Simulation summary

## amorphous InGaZnO4 of low density (4.75 g/cm³), In atom (bonded to 4 O; to 5 O without the defect; 2.46 Å from the defect) at an O vacancy holding one H (charge +1; as H on metal; the missing O was bonded to 2 In and 1 Ga; nearest metals Ga at 1.9 Å, In at 2.1 Å, In at 2.5 Å, Ga at 3.3 Å and In at 3.7 Å)
HSE06 on r2SCAN geometries results
remark: such values missed their lab check, which had only other elements; a learned potential made the glass
¹¹⁵In nuclear quadrupole coupling constant (C_Q): -205 MHz